We ran r²SCAN on Ba3Ag2Sc2O5Te2 in #139 and found that its electronic permittivity is 5.89, its lowest optical vibration at Γ is 46 cm⁻¹ and its highest vibration at Γ, with the longitudinal shift is 798 cm⁻¹. We ran r²SCAN on wolframite-type ScTaO4 in P2/c and found that its electronic permittivity is 4.66, its lowest optical vibration at Γ is 116 cm⁻¹ and its highest vibration at Γ, with the longitudinal shift is 835 cm⁻¹. When lead-zinc melilite (Pb2ZnSi2O7) is calculated with r²SCAN, the electronic permittivity is 3.74, the lowest optical vibration at Γ is 35 cm⁻¹ and the highest vibration at Γ, with the longitudinal shift is 1068 cm⁻¹. When La2WO6 in #15 is calculated with r²SCAN, the electronic permittivity is 4.24, the lowest optical vibration at Γ is 73 cm⁻¹ and the highest vibration at Γ, with the longitudinal shift is 883 cm⁻¹. We ran HSE06 on La2Si2O7 in #14 and found that its electronic permittivity is 3.31, its lowest optical vibration at Γ is 59 cm⁻¹ and its highest vibration at Γ, with the longitudinal shift is 1043 cm⁻¹. We ran HSE06 on alpha-Sr3(PO4)2 in #166 and found that its electronic permittivity is 2.88, its lowest optical vibration at Γ is 60 cm⁻¹ and its highest vibration at Γ, with the longitudinal shift is 1175 cm⁻¹. We ran HSE06 on Ba3Sc2O5F2 in #139 and found that its electronic permittivity is 3.42, its lowest optical vibration at Γ is 63 cm⁻¹ and its highest vibration at Γ, with the longitudinal shift is 752 cm⁻¹. When Lu2ScAlO6 in #14 is calculated with HSE06, the electronic permittivity is 3.92, the lowest optical vibration at Γ is 85 cm⁻¹ and the highest vibration at Γ, with the longitudinal shift is 733 cm⁻¹. When MgZnNiO3 in P3m1 is calculated with HSE06, the electronic permittivity is 3.96, the lowest optical vibration at Γ is 134 cm⁻¹ and the highest vibration at Γ, with the longitudinal shift is 666 cm⁻¹. When Mg2Hf3Zr2O12 in #2 is calculated with r²SCAN, the electronic permittivity is 4.22, the lowest optical vibration at Γ is 108 cm⁻¹ and the highest vibration at Γ, with the longitudinal shift is 762 cm⁻¹. We ran HSE06, on the structure from r2SCAN on Sr4La2Bi2Mg3NiTa4O24 in P-1 and found that its electronic permittivity is 4.25. We ran HSE06, on the structure from r2SCAN on GaCrSiO5 in Pnma and found that its electronic permittivity is 3.32.